{"compound": "IrO2(100) [P42/mnm] on top of CaSc2O4(100) [Pnma], fit 3", "method": "r2SCAN+rVV10 with HSE06 band edges", "remark": "this method failed a lab check: a barrier's change between two metals on one substrate", "n-type barrier height [eV]": 3.72, "p-type barrier height [eV]": 1.48}
{"compound": "C2/m Zn2V2O7(110) on P-1 HfZrO4(110) [baddeleyite (110)]", "method": "r2SCAN+rVV10 with HSE06 band edges", "valence band discontinuity ΔEv (positive if higher in the film) [eV]": -0.389, "conduction band discontinuity ΔEc (positive if higher in the film) [eV]": -2.31}
{"compound": "In0.6875Ga0.3125As0.8125P0.1875/In0.625Al0.375P on InP(001)", "method": "HSE06 + SOC", "conduction band discontinuity ΔEc (positive if higher in the second layer) [eV]": 0.826, "valence band discontinuity ΔEv (positive if higher in the first layer) [eV]": 0.451, "calculated Eg(first layer) [eV]": 0.660, "calculated Eg(second layer) [eV]": 1.94}
{"compound": "BaSe(100) [Fm-3m] on top of AlInN2(010) [Pmc21] [wurtzite (10-10)]", "method": "r2SCAN+rVV10", "work of separation [J/m²]": 0.762, "minimum interfacial distance [angstrom]": 2.78, "interface dipole [eV]": -0.879}
{"compound": "LaInO3(100) [Pnma] on top of CuGaSe2(110) [I-42d]", "method": "r2SCAN+rVV10", "work of separation [J/m²]": 1.10, "minimum interfacial distance [angstrom]": 1.89, "interface dipole [eV]": -1.06}
{"compound": "ZnF2(100) [P42/mnm] on top of MgWO4(010) [P2/c], fit 2", "method": "r2SCAN+rVV10", "work of separation [J/m²]": 0.778, "minimum interfacial distance [angstrom]": 1.97, "interface dipole [eV]": 0.676}
{"compound": "PbSe(110) [Fm-3m] on top of CuAlTe2(110) [I-42d]", "method": "r2SCAN+rVV10", "work of separation [J/m²]": 0.885, "minimum interfacial distance [angstrom]": 2.38, "interface dipole [eV]": -0.720}
{"compound": "Pt2InSn", "space_group": "P-6m2", "method": "r2SCAN", "bulk modulus K [GPa]": 139}